bare RuAl(110), surface Ru atom (bonded to 6 Al and 4 Ru, and to Cl of the adsorbate; level with the adsorbate-free surface's top heavy atom; one of 2 alike) beside intact adsorbed MoO2Cl2, coverage 1.00 per nm² | r²SCAN ΔSCF on r²SCAN+rVV10 geometries (remark: its lab check passed, but had no case like this; partly dissociated, with a bond stretched by over 18%; at best metastable, as a reacted form is lower) | Ru 3d5/2 binding energy shift relative to the substrate peak: -0.09 eV | initial-state term of ΔEB(Ru 3d5/2) relative to the substrate line: 0.02 eV | ΔBE_final(Ru 3d5/2) vs. substrate peak: -0.11 eV